Simulation summary

Within DFT (r2SCAN), CsRbCN<sub>2</sub> (No. 8) is found to have a 5p orbital population per Cs atom (occupied states) of 5.9, a mean energy of the filled cesium 5p states measured from the valence band edge of -8.37 eV, a 4p orbital population per Rb atom (occupied states) of 6.0, a mean energy of the filled rubidium 4p states measured from the valence band edge of -11.25 eV, a 2p orbital population per C atom (occupied states) of 2.0 and a mean energy of the filled carbon 2p states measured from the valence band edge of -4.30 eV.

Mg<sub>14</sub>SnSb (No. 187) was studied in DFT (r2SCAN), where its Sn 5s projected DOS at the Fermi level (states/eV per Sn atom) equals 0.031, its Sn 5p projected DOS at the Fermi level (states/eV per Sn atom) equals 0.60, its Sb 5s projected DOS at the Fermi level (states/eV per Sb atom) equals 0.016 and its Sb 5p projected DOS at the Fermi level (states/eV per Sb atom) equals 0.30.